When Sn2MgSb2 (space group Cmc2_1) is calculated with the Boltzmann equation for a metal (r2SCAN, scaled by Ziman's formula, with PBEsol's spin-orbit correction), the phonon-limited electrical resistivity at 77 K from the Ziman formula is 46.10 uOhm cm. We ran the Boltzmann equation for a metal (r2SCAN, scaled by Ziman's formula, with PBEsol's spin-orbit correction) on Hf4KS8 (space group R-3m) and found that its phonon-limited electrical resistivity at 77 K from the Ziman formula is 14.32 uOhm cm. We ran the Boltzmann equation for a metal (r2SCAN, scaled by Ziman's formula, with PBEsol's spin-orbit correction) on Ta4ZrN (space group I4/mmm) (spin-orbit: if heavy) and found that its phonon-limited electrical resistivity at 77 K from the Ziman formula is 4.35 uOhm cm. When W3Nb (space group Fm-3m) is calculated with the Boltzmann equation for a metal (r2SCAN, scaled by Ziman's formula, with PBEsol's spin-orbit correction), the phonon-limited electrical resistivity at 77 K from the Ziman formula is 0.65 uOhm cm.